When a lead dopant on an indium site (PbIn) (12-fold site) in ScPdIn2 (space group C2/m) (1 in 16) is calculated with r²SCAN, the electronic density of states near the Fermi level (within about 0.4 eV) is 0.534 states/eV per atom. When the neutral hafnium self-interstitial (Hf_i) in HfPd9Bi2 (space group P4/mmm) (24-atom cell) is calculated with BLYP, the electronic density of states near the Fermi level (within about 0.4 eV) is 0.504 states/eV per atom. When Sc3Te4 (space group Pbam) is calculated with HSE12, the electronic density of states near the Fermi level (within about 0.4 eV) is 0.239 states/eV per atom. We ran optPBE-vdW on a ruthenium dopant on a rhodium site (RuRh) in Rh2Cu2Zn3 (space group R-3m) (12.5% Ru) and found that its electronic density of states near the Fermi level (within about 0.4 eV) is 0.536 states/eV per atom. We ran r²SCAN on Rb2NbBr2I4 (space group C2/m) and found that its electronic density of states near the Fermi level (within about 0.4 eV) is 0.751 states/eV per atom. We ran r2SCAN+SOC on a neutral interstitial hydrogen atom (H_i) in ScPdAuAg (space group I-4m2) (32-atom cell) and found that its electronic density of states near the Fermi level (within about 0.4 eV) is 0.351 states/eV per atom. We ran optPBE-vdW on neutral antisite germanium on the nickel sublattice (GeNi) in Ni2HfGe2 (space group I4/mmm) (25-atom cell) and found that its electronic density of states near the Fermi level (within about 0.4 eV) is 0.415 states/eV per atom. When Hf3Co (space group Pm-3n) is calculated with DFT-LDA, the electronic density of states near the Fermi level (within about 0.4 eV) is 1.335 states/eV per atom. When SrMg2Rh2 (space group I4/mmm) is calculated with LAK, the electronic density of states near the Fermi level (within about 0.4 eV) is 0.464 states/eV per atom. When Al substituting for Zn in NbPt9Zn2 (space group P4/mmm) (1 in 4) is calculated with GGA-PBEsol, the electronic density of states near the Fermi level (within about 0.4 eV) is 0.548 states/eV per atom. We ran HSE on a neutral N vacancy (next to 4 Sc and 2 Zr) in Sc3ZrN4 (space group Cmmm) (32-atom cell) and found that its electronic density of states near the Fermi level (within about 0.4 eV) is 0.171 states/eV per atom. When Ta5Nb2C7 (space group R-3m) is calculated with GGA-PBEsol, the electronic density of states near the Fermi level (within about 0.4 eV) is 0.320 states/eV per atom, the Voigt–Reuss–Hill shear modulus is 231.3 GPa, the modulus of elasticity (Hill average) is 564.9 GPa, the elastic stiffness c11 is 632.5 GPa, the elastic stiffness c12 is 166.2 GPa and the elastic stiffness c13 is 214.0 GPa. We ran rVV10 on TiMo3Te8 (space group Pmm2) and found that its electronic density of states near the Fermi level (within about 0.4 eV) is 0.478 states/eV per atom. When YCuC (space group P42/mmc) is calculated with optPBE-vdW, the electronic density of states near the Fermi level (within about 0.4 eV) is 0.359 states/eV per atom. We ran GGA-PBEsol on a neutral iron-site vacancy (VFe) (next to 8 Fe, 2 Ni, 1 Pd and 1 Pt) in Fe9PtPdNi (space group Pm) (24-atom cell) and found that its electronic density of states near the Fermi level (within about 0.4 eV) is 1.195 states/eV per atom, its spin polarization near EF is -37.36 %, its total spin magnetic moment of the cell is 47.27 μ_B and its maximum spin magnetic moment on a single atom is 2.699 μ_B. When a gold dopant on a nickel site (AuNi) (next to 4 Ni and 8 Pt) in CrPt4Ni3 (space group C2/m) (1 in 12) is calculated with optPBE-vdW, the electronic density of states near the Fermi level (within about 0.4 eV) is 1.383 states/eV per atom, the spin polarization near EF is 4.22 %, the total spin magnetic moment of the cell is 15.54 μ_B and the maximum spin magnetic moment on a single atom is 2.362 μ_B. We ran v2-sregTM on FeCo11Ni3Cu3 (space group P3) (far pair) and found that its electronic density of states near the Fermi level (within about 0.4 eV) is 0.844 states/eV per atom, its spin polarization near EF is -62.60 %, its total spin magnetic moment of the cell is 45.55 μ_B and its maximum spin magnetic moment on a single atom is 2.620 μ_B. When ScRu2Ge2 (space group I4/mmm) is calculated with HSE, the electronic density of states near the Fermi level (within about 0.4 eV) is 0.370 states/eV per atom. When Fe2NiAs (space group I4/mmm) is calculated with GGA-PBEsol, the electronic density of states near the Fermi level (within about 0.4 eV) is 0.874 states/eV per atom, the spin polarization near EF is -38.65 % and the maximum spin magnetic moment on a single atom is 2.365 μ_B. When Th5Pb4 (space group P63/mcm) is calculated with r²SCAN, the electronic density of states near the Fermi level (within about 0.4 eV) is 0.780 states/eV per atom. We ran GGA-PBEsol on a neutral zirconium-site vacancy (VZr) in HfZrNbN3 (space group P-6m2) (48-atom cell) and found that its electronic density of states near the Fermi level (within about 0.4 eV) is 0.292 states/eV per atom. We ran r2SCAN+D3(BJ)-ATM on a gallium dopant on a boron site (GaB) in Mg2Ir5B2Ge (space group P4/mbm) (1 in 8) and found that its electronic density of states near the Fermi level (within about 0.4 eV) is 0.165 states/eV per atom. We ran optB88-vdW on Pt substituting for Ta in L12 TaRh3 (space group Pm-3m) (1 in 8) and found that its electronic density of states near the Fermi level (within about 0.4 eV) is 0.780 states/eV per atom. We ran r²SCAN on Hf8C3N2 (space group C2/m) and found that its electronic density of states near the Fermi level (within about 0.4 eV) is 0.375 states/eV per atom.